Computed values

[GFN1-xTB (tight binding)] Mo3ReS8 (P-6m2) (remark: doubtful: it relaxed to a cell whose proportions differ from the given one's by over 8%): density of electronic states g(E) within roughly 0.4 eV on either side of the Fermi level = 0.203 states/eV per atom, Hill shear modulus = 18.79 GPa, Young's modulus (Voigt–Reuss–Hill average) = 50.46 GPa, C11 = 134.7 GPa, C12 = 61.20 GPa, C13 = 11.89 GPa
[GGA-PBEsol] TaW3Se8 (Pmm2), +3% biaxial strain in the (010) plane, other dimensions held (remark: doubtful): density of electronic states g(E) within roughly 0.4 eV on either side of the Fermi level = 0.249 states/eV per atom
[GGA-PBEsol] W3Zr4MoSi8 (Pm): density of electronic states g(E) within roughly 0.4 eV on either side of the Fermi level = 0.583 states/eV per atom
[r²SCAN] SrZrRu6Si4 (P6/mmm): density of electronic states g(E) within roughly 0.4 eV on either side of the Fermi level = 0.786 states/eV per atom
[revTPSS] WMo7N8 (P3m1): density of electronic states g(E) within roughly 0.4 eV on either side of the Fermi level = 0.408 states/eV per atom
[r²SCAN] Zr6CN5 (P2/m), +3.6% uniaxial strain along [100], other dimensions held: density of electronic states g(E) within roughly 0.4 eV on either side of the Fermi level = 0.303 states/eV per atom, energy difference ΔE with respect to the unstrained lattice = 21.13 meV atom⁻¹, uniaxial stress σ (positive in tension) = 15.01 GPa
[LAK] Cd3S2Te (C2/m), +1.5% shear strain between [010] and [100]: density of electronic states g(E) within roughly 0.4 eV on either side of the Fermi level = 0.082 states/eV per atom
[GGA-PBEsol] Ti5Ge3 (P6_3/mcm), -1% uniaxial strain along [1-100]: density of electronic states g(E) within roughly 0.4 eV on either side of the Fermi level = 0.734 states/eV per atom, energy difference ΔE with respect to the unstrained lattice = 1.080 meV atom⁻¹, uniaxial stress σ (positive in tension) = -2.201 GPa